Simulation summary

bare W(110) vs. amorphous Si3N4 (4.3 nm⁻² NH2, 4.3 nm⁻² NH), initial uptake of (diisopropylamino)silane after the inhibitor aniline (100 Pa; a layer with a one-molecule gap in each cell wherever it stays), precursor partial pressure 10 Pa by transition-state theory on optB88-vdW//r²SCAN+rVV10 (no better than guessing on published processes) (remark: r2SCAN+rVV10 missed its lab check on sticking probabilities; first steps on ideal surfaces, not a film's selectivity; one patch of a glass that a learned potential made; the slab has a lower form; this approach missed its lab check on selectivity; uptake on Si3N4 may be too low; uptake on W(110) may be too high) → log10[uptake rate on W(110) / uptake rate on Si3N4] at 150 °C 11.4, log10[uptake rate on W(110) / uptake rate on Si3N4] at 250 °C 10.4, log10[uptake rate on W(110) / uptake rate on Si3N4] at 350 °C 9.8